{"compound": "rutile germanium oxide", "space_group": "P4_2/mnm, #136", "system": "Mo replacing Ge, most favourable atomic arrangement for each defect charge", "method": "r²SCAN", "remark": "not checked against measurements", "V_rel (q = +2, EF = VBM) [Å³]": 6.9, "relaxation volume ΔV_rel of the +2 charge state, Fermi energy at the conduction band edge [Å³]": 23.4, "change in formation energy per unit tensile biaxial strain in the (001) plane for charge state +2 with the Fermi level at the valence band maximum [meV/%]": -131, "∂E_form/∂ε for [100] uniaxial loading with free lateral relaxation, tensile strain positive, charge +2, Fermi energy at the VBM [meV/%]": -35}
{"compound": "clean Ir(111)", "system": "reaction Ti(NMe2)3* → Ti(NMe2)2* + NMe2* (further dissociation; following Ti(NMe2)4 → Ti(NMe2)3* + NMe2*; the grafted Ti is bonded to three Ir of the surface), A = 1.02 nm² per surface cell", "method": "r²SCAN+rVV10", "remark": "not checked against measurements", "reaction energy (ΔE_rxn) [eV]": 0.84}